AlMe2Cl adsorbed on bare Ge(100), with buckled dimers (p(2×2)), molecularly adsorbed at 0.78 per nm²; r2SCAN+rVV10 (remark: this method missed its lab check; counts from the monomer, though the vapour can be largely dimers; at best metastable, as a reacted form is lower in r2SCAN+rVV10); adsorption energy, negative when adsorption is favourable: -1.53 eV
CH3CH(CH3)OH adsorbate on Mo(110); r2SCAN+rVV10//rev-vdW-DF2 (remark: the same calculation in rev-vdW-DF2 missed its lab check); surface binding energy of the adsorbate, Eb (negative if bound): -1.19 eV; formation energy relative to CH4(g), H2O(g) and H2(g): 1.18 eV
WOCl4 adsorbed on Si(100)-(2×1), with one Cl on each dimer atom, coverage 0.85 per nm², intact; HSE06-D3//r2SCAN+rVV10 (remark: not checked against measurements); adsorption energy, negative when adsorption is favourable: -0.58 eV
TiCl4 adsorbed on single-layer WSe2 without a substrate, molecularly adsorbed at 0.66 per nm²; RPA@PBEsol//r2SCAN+rVV10 (remark: not checked against measurements); adsorption energy, negative when adsorption is favourable: -0.39 eV
BMe3 adsorbed on bare anatase TiO2(101), coverage 0.86 per nm², intact; r2SCAN+rVV10 (remark: not checked against measurements); adsorption energy, negative when adsorption is favourable: -0.64 eV
CH2F2 adsorbed on Si0.5Ge0.5(100)-(2×1), with one H on each dimer atom, coverage 0.82 per nm², intact; RPBE-D3//r2SCAN+rVV10 (remark: not checked against measurements; one random arrangement of the alloy); adsorption energy, negative when adsorption is favourable: -0.14 eV
InMe3 adsorbed on bare monoclinic ZrO2(-111), molecularly adsorbed at 0.75 per nm²; RPBE-D3//r2SCAN+rVV10 (remark: not checked against measurements); adsorption energy, negative when adsorption is favourable: -1.05 eV
BuPO3H2 adsorbed on α-cristobalite SiO2(101) with 2.4 OSiMe3 and 2.4 OH per nm², molecularly adsorbed at 0.61 per nm²; rev-vdW-DF2//r2SCAN+rVV10 (remark: not checked against measurements; distant slab atoms move, so it may depend on the cell's size; one of several forms of this termination); adsorption energy, negative when adsorption is favourable: -1.20 eV
HCl adsorbed on the β-Si3N4(0001) surface bearing 6.0 F and 6.0 NH groups per nm², molecularly adsorbed at 0.67 per nm²; RPBE-D3//r2SCAN+rVV10 (remark: not checked against measurements); adsorption energy, negative when adsorption is favourable: -0.23 eV
EtSH adsorbed on fluorinated bixbyite In2O3(111), with 3.4 bridging F per nm², molecularly adsorbed at 0.56 per nm²; rev-vdW-DF2//r2SCAN+rVV10 (remark: not checked against measurements); adsorption energy, negative when adsorption is favourable: -1.04 eV
SiI3OH adspecies on the Si termination of Mo5Si3(110); RPBE//rev-vdW-DF2 (remark: the same calculation in rev-vdW-DF2 missed its lab check); surface binding energy of the adsorbate, Eb (negative if bound): 0.15 eV; ΔEf [H2O(g)/SiH4(g)/HI(g)/H2(g) reference]: -2.27 eV
CH2 adsorbed on the amorphous HfO2 surface carrying 6.7 OH per square nanometre, molecularly adsorbed at 0.84 per nm²; r2SCAN+rVV10 (remark: not checked against measurements; one small patch, and a learned potential made the glass; at best metastable, as a reacted form is lower in r2SCAN+rVV10; a bond of the surface opens); adsorption energy, negative when adsorption is favourable: -2.43 eV
Si(NMe2)4 adsorbed on bare Cu(111), molecularly adsorbed at 1.14 per nm²; rev-vdW-DF2 (remark: the same calculation in r2SCAN+rVV10 missed its lab check); adsorption energy, negative when adsorption is favourable: -0.82 eV
iPr-dad adsorbed on Al/Ni-terminated NiAl(110), iPr-dad: 1,4-diisopropyl-1,4-diazabutadiene; rev-vdW-DF2 (remark: this method missed its lab check); surface binding energy of the adsorbate, Eb (negative if bound): -2.15 eV; formation energy relative to CH4(g), NH3(g) and H2(g): 6.14 eV
V(NEtMe)4 adsorbed on hydroxylated α-Al2O3(0001), with 15.3 bridging OH per nm², molecularly adsorbed at 0.73 per nm²; rev-vdW-DF2//r2SCAN+rVV10 (remark: not checked against measurements); adsorption energy, negative when adsorption is favourable: -0.83 eV
Si2H6 adsorbate on the clean (111) surface of nickel, molecularly adsorbed at 1.20 per nm²; r2SCAN+rVV10 (remark: this method missed its lab check; partly dissociated, with a bond stretched by over 18%; at best metastable, as a reacted form is lower in r2SCAN+rVV10); adsorption energy, negative when adsorption is favourable: -3.82 eV
phenol adsorbed on TiN(111), with a full layer of NH in the places of the next N, molecularly adsorbed at 1.08 per nm²; vdW-DF2 (remark: not checked against measurements; an idealized termination); adsorption energy, negative when adsorption is favourable: -0.49 eV
CH4 adsorbed on Si-terminated tetragonal MoSi2(112) precovered with 14.5 O per nm², 1.24 nm² cell; rev-vdW-DF2 (remark: this method missed its lab check on clean surfaces; the surface itself rearranges; the layer has a lower arrangement that the search missed; may include a further rebuilding of the surface); surface binding energy of the adsorbate, Eb (negative if bound): -0.19 eV; ΔΔE_ads vs. clean surface (positive = weaker binding): -0.05 eV
Si3H8 adsorbed on Sc/Si-terminated ScSi(010) (axes c < a < b); rev-vdW-DF2 (remark: this method missed its lab check; some starts fell apart, so it may be short-lived); surface binding energy of the adsorbate, Eb (negative if bound): -2.28 eV; formation energy relative to SiH4(g) and H2(g): -2.12 eV
adsorbed atomic Cl on Ni/Si-terminated, (111)-oriented NiSi predosed with Si to a coverage of 13.0 × 10¹⁴ adatoms/cm², cell cross-section 1.16 nm^2; rev-vdW-DF2 (remark: this method missed its lab check on clean surfaces); surface binding energy of the adsorbate, Eb (negative if bound): -3.64 eV; ΔΔE_ads vs. clean surface (positive = weaker binding): 0.19 eV
Si(nPr)Cl3 adsorbed on bare Cu2O(111), molecularly adsorbed at 0.81 per nm²; r2SCAN+rVV10 (remark: not checked against measurements; at best metastable, as a reacted form is lower in r2SCAN+rVV10); adsorption energy, negative when adsorption is favourable: -1.10 eV
RuO4 on the 0.25 ML fcc-O (2×2) precovered Ir(111) surface, molecularly adsorbed at 0.98 per nm²; rev-vdW-DF2 (remark: not checked against measurements; a bond of the surface opens); adsorption energy, negative when adsorption is favourable: -2.00 eV
AlMe2(OiPr) adsorbed on bare InP(110), coverage 0.68 per nm², intact; ωB97M-V//r2SCAN+rVV10 (remark: the same calculation in r2SCAN+rVV10 missed its lab check; counts from the monomer, though the vapour can be largely dimers); adsorption energy, negative when adsorption is favourable: -1.99 eV
SiCl4/α-MoO3(010) adsorption system, bare surface, molecularly adsorbed at 0.77 per nm²; r2SCAN+rVV10 (remark: not checked against measurements); adsorption energy, negative when adsorption is favourable: -0.34 eV
Al/Ir-terminated IrAl(110) with adsorbed IrCl(CO)3; RPBE//rev-vdW-DF2 (remark: the same calculation in rev-vdW-DF2 missed its lab check; some starts fell apart, so it may be short-lived); surface binding energy of the adsorbate, Eb (negative if bound): -1.36 eV; formation energy E_f with respect to solid iridium and gaseous CH4, H2O, HCl and H2: 4.76 eV
Al/Rh-terminated RhAl(110) with adsorbed AlH3; r2SCAN+rVV10//rev-vdW-DF2 (remark: the same calculation in rev-vdW-DF2 missed its lab check); surface binding energy of the adsorbate, Eb (negative if bound): -3.72 eV; E_form (ref. Al(s), H2(g)): -2.17 eV
TiCl4 on AlN(0001) terminated by a 3:1 mix of NH2 and NH3 on the top Al atoms, molecularly adsorbed at 1.00 per nm²; ωB97M-V//r2SCAN+rVV10 (remark: not checked against measurements; the slab has an unscreened polarization field); adsorption energy, negative when adsorption is favourable: -0.49 eV
cyclo[CH2CH2CH2CH2CH2] adsorbed on Si-terminated TaSi2(10-12); optB88-vdW//rev-vdW-DF2 (remark: the same calculation in rev-vdW-DF2 missed its lab check); surface binding energy of the adsorbate, Eb (negative if bound): -0.53 eV; formation energy relative to CH4(g) and H2(g): 2.95 eV
Ru(EtCp)2 adsorbed on Ru(0001), with a quarter layer of O in hcp hollows (2×2), molecularly adsorbed at 0.99 per nm²; r2SCAN+rVV10 (remark: not checked against measurements); adsorption energy, negative when adsorption is favourable: -1.50 eV
Al(CH3)3 on a clean Al(111) slab, molecularly adsorbed at 0.91 per nm²; vdW-DF2 (remark: the same calculation in r2SCAN+rVV10 missed its lab check; counts from the monomer, though the vapour can be largely dimers); adsorption energy, negative when adsorption is favourable: -0.46 eV
cyclo[C(CH2)CHCHCHCH] adsorbed on Al/Sc-terminated Al3Sc(111) precovered with 12.1 N per nm², cell cross-section 1.16 nm^2; rev-vdW-DF2 (remark: this method missed its lab check on clean surfaces; the surface itself rearranges; the layer rearranges into a lower form than its reference; the layer has a lower arrangement that the search missed; may include a further rebuilding of the surface); surface binding energy of the adsorbate, Eb (negative if bound): -3.39 eV; ΔΔE_ads vs. clean surface (positive = weaker binding): -0.90 eV
acetylacetone (enol) adsorbed on bare θ-TaN(0001), ending in Ta, coverage 1.12 per nm², intact; vdW-DF2 (remark: the same calculation in r2SCAN+rVV10 missed its lab check; the surface is metastable, as it has a lower form); adsorption energy, negative when adsorption is favourable: -2.64 eV